Computed values

Cr3C (space group Pnma), (001) surface, 4.5 Å film / r2SCAN / average nearest-neighbor distance 1.961 Å / film thickness (nucleus to nucleus) 3.073 Å / minimum nearest-neighbour distance 1.929 Å
Fe4 Ge2 Lu1, (100) film, t ≈ 10 Å, outermost Ge atoms replaced with Si / PBEsol / average nearest-neighbor distance 2.369 Å / separation of the outermost nuclei along the surface normal 10.04 Å / substituent–host nearest-neighbor distance in the film 2.263 Å
PdTl2F6 (space group P-3m1), (10-10) surface, 10.2 Å film / HSE06 / average nearest-neighbor distance 2.114 Å / film thickness (nucleus to nucleus) 8.476 Å / minimum nearest-neighbour distance 1.885 Å
BeOsSi (space group I4mm), (110) surface, 10.5 Å film / r2SCAN / average nearest-neighbor distance 2.416 Å / film thickness (nucleus to nucleus) 8.475 Å / minimum nearest-neighbour distance 2.353 Å
Al1 Nb1 Rh2, (110) film, t ≈ 8 Å, outermost Al atoms replaced with Ga / PBEsol / average nearest-neighbor distance 2.578 Å / separation of the outermost nuclei along the surface normal 6.574 Å / substituent–host nearest-neighbor distance in the film 2.607 Å
(10$\bar{1}$1)-oriented N2 P1 U2 surface (space group P$\bar{3}$m1, no. 164), t$_{film}$ = 5.8 Å / PBEsol / average nearest-neighbor distance 2.219 Å / film thickness (nucleus to nucleus) 4.732 Å / minimum nearest-neighbour distance 2.055 Å
(001)-oriented cubic CaZrF$_6$ surface, t$_{film}$ = 4.3 Å / HSE06 / average nearest-neighbor distance 2.037 Å / film thickness (nucleus to nucleus) 3.883 Å / minimum nearest-neighbour distance 1.942 Å
(110)-oriented Al3 Pd7 surface (space group C2/m, no. 12), t$_{film}$ = 11.6 Å / r2SCAN / average nearest-neighbor distance 2.508 Å / film thickness (nucleus to nucleus) 10.55 Å / minimum nearest-neighbour distance 2.441 Å
(010)-oriented Cu1 Ga1 Zr1 surface (space group Pnma, no. 62), t$_{film}$ = 8.3 Å / r2SCAN / average nearest-neighbor distance 2.546 Å / film thickness (nucleus to nucleus) 6.500 Å / minimum nearest-neighbour distance 2.392 Å
Zr5In3 (space group Fmmm), (110) surface, 5.1 Å film / r2SCAN / average nearest-neighbor distance 3.050 Å / film thickness (nucleus to nucleus) 3.702 Å / minimum nearest-neighbour distance 3.037 Å
(110)-oriented In1 Zn3 surface (space group Cmcm, no. 63), t$_{film}$ = 9.7 Å / PBEsol / average nearest-neighbor distance 2.653 Å / film thickness (nucleus to nucleus) 7.767 Å / minimum nearest-neighbour distance 2.502 Å
NaBeP (space group P-6m2), (11-20) surface, 9.1 Å film / HSE06 / average nearest-neighbor distance 2.287 Å / film thickness (nucleus to nucleus) 7.859 Å / minimum nearest-neighbour distance 1.944 Å
Rb5ClI4 (space group Immm), (010) surface, 10.8 Å film / r2SCAN / average nearest-neighbor distance 3.551 Å / film thickness (nucleus to nucleus) 7.438 Å / minimum nearest-neighbour distance 3.378 Å
(10$\bar{1}$1)-oriented Cd2 Th1 surface (space group P6/mmm, no. 191), t$_{film}$ = 13.3 Å / r2SCAN / average nearest-neighbor distance 3.057 Å / film thickness (nucleus to nucleus) 11.40 Å / minimum nearest-neighbour distance 2.922 Å
(100)-oriented Co1 Si1 Y1 surface (space group P4/nmm, no. 129), t$_{film}$ = 3.9 Å / r2SCAN / average nearest-neighbor distance 2.341 Å / film thickness (nucleus to nucleus) 1.996 Å / minimum nearest-neighbour distance 2.232 Å
(110)-oriented In4 Ir1 Sc5 surface (space group P4/mmm, no. 123), t$_{film}$ = 4.5 Å / PBEsol / average nearest-neighbor distance 2.934 Å / film thickness (nucleus to nucleus) 2.363 Å / minimum nearest-neighbour distance 2.610 Å